formula  symmetry  case  method  remark  result
GaPtMgCaO6  R3  -  r²SCAN  -  density of states within about 0.4 eV of the Fermi energy 0.464 states/eV per atom; highest Gamma-point phonon wavenumber of the calculated cell 717.7 cm⁻¹; ΔE_mix vs. R3 Mg2PtGaO6 and R3 Ca2PtGaO6 45.58 meV/atom
AlAgZn  P-6m2  -  PET-MAD-S 1.6 (machine-learned potential)  -  lowest q = 0 optical phonon frequency ν_opt (minus sign if imaginary) -30.00 cm⁻¹
SnIn2CdAs4  I-42m  -  r²SCAN  -  lowest q = 0 optical phonon frequency ν_opt (minus sign if imaginary) 49.27 cm⁻¹; average κL at 300 K 13.19 W m⁻¹ K⁻¹; in-plane (⊥ c) lattice thermal conductivity at 300 K 13.12 W m⁻¹ K⁻¹; κL along the c axis at 300 K 13.33 W m⁻¹ K⁻¹; lattice thermal conductivity (κxx + κyy + κzz)/3 at 300 K with one isotope per element 13.37 W m⁻¹ K⁻¹
CuRh  P4/nmm  -  GGA-PBEsol  -  resistivity ρ at 300 K 12.7 μΩ-cm
In4GaN5  I-4m2  same cell size and shape as ScIn4N5  PET-MAD-S 1.6 (machine-learned potential)  -  lowest q = 0 optical phonon frequency ν_opt (minus sign if imaginary) 82.72 cm⁻¹
Zr2TiPdSi4  Pm  -  PET-OMat-S (machine-learned potential)  without LO-TO splitting  highest Γ-point phonon frequency 397 cm⁻¹
ZnPtTaLi  F-43m  -  PET-OMat-S (machine-learned potential)  -  lowest q = 0 optical phonon frequency ν_opt (minus sign if imaginary) 155.3 cm⁻¹; average κL at 300 K 12.90 W m⁻¹ K⁻¹; lattice thermal conductivity (κxx + κyy + κzz)/3 at 300 K with one isotope per element 13.30 W m⁻¹ K⁻¹
In4Sr3  Immm  -  r²SCAN  without LO-TO splitting  highest Γ-point phonon frequency 164 cm⁻¹